{"formula": "GeVO2", "sg": "R-3m, #166", "xc": "DFT-r2SCAN", "nearest neighbours (V–O) [Å]": 2.00, "nearest neighbours (Ge–O) [Å]": 2.13}
{"formula": "Ba4InIr3O12", "sg": "C2/m", "xc": "DFT-r2SCAN", "nearest neighbours (Ir–O) [Å]": 1.96, "nearest neighbours (In–O) [Å]": 2.14, "nearest neighbours (Ba–O) [Å]": 2.75}